the (110) antifluorite K2PtCl6 surface (Fm-3m, cubic) (10.3 Å film) was studied in PBE0@PBE, where its E_vac − E_VBM equals 8.44 eV. A substitutional P impurity at the Te site (P(Te)) (next to 3 Ge and 3 Sb) in a sheet of GeSb2SeTe3 (1 in 12) was studied in PBEsol (remark: doubtful), where its work function φ equals 4.76 eV. the (0001) trigonal MgAl2 surface (P-3m1, trigonal) (14.3 Å film) was studied in EAM (force field), where its γ_surf equals 0.62 J/m^2. the (110) tetragonal PtAu surface (P4/mmm, tetragonal) (8.0 Å film) was studied in PET-OMAD-S (machine-learned potential), where its γ_surf equals 1.63 J/m^2. Within RPBE, the neutral Hf vacancy (V(Hf)) in orthorhombic HfGeO4 (Cmmm, orthorhombic) (under -0.8% of biaxial strain in the (010) plane (on the ordered crystal's own axes), 24-atom cell) (remark: doubtful: the moment doesn't fit the electron count, so bands are partly filled on this k-mesh) is found to have a net spin magnetisation per cell of 3.66 μB and a highest spin moment of any atom of 0.766 μB. A substitutional Cl impurity at the O site (Cl(O)) (next to 2 Ge and 1 Si) in monoclinic SnGe2SiO8 (C2/m, monoclinic) (12.5% Cl) was studied in PBE0, where its calculated largest energy gap near the Fermi level equals 1.740 eV and its calculated energy separation between the highest filled and lowest empty states equals 0.000 eV. A neutral Ni vacancy in CoNi2S4 (I41/amd) (28-atom cell) was studied in r2SCAN+rVV10, where its DOS within ~0.4 eV of EF equals 0.558 states/eV per atom. Neutral Ag on the Sn site (Ag(Sn)) (site 1 of 2) in monoclinic AgCu3Ni2Sn2 (Pm, monoclinic) (32-atom cell) was studied in r²SCAN, where its DOS within ~0.4 eV of EF equals 0.428 states/eV per atom.